Simulation summary

LDA run on orthorhombic Si4CGe3 [Pmm2], boron-on-carbon substitution, 1 in 4 (remark: doubtful: it includes the strain energy of another functional's geometry) finished: substitution energy = -0.7 eV
optB88-vdW run on tetragonal BiGaPt2Zr2 [I-42d], silicon-on-gallium substitution, 1 in 4 (remark: doubtful: it includes the strain energy of another functional's geometry) finished: substitution energy = 0.7 eV
HSE06 run on monoclinic Nb2TiZnO8 [P2], indium-on-zinc substitution, 1 in 4 finished: substitution energy = 1.0 eV
LDA run on zinc-blende beryllium selenide, bismuth-on-selenium substitution, 1 in 27 (remark: doubtful: it includes the strain energy of another functional's geometry) finished: substitution energy = 4.0 eV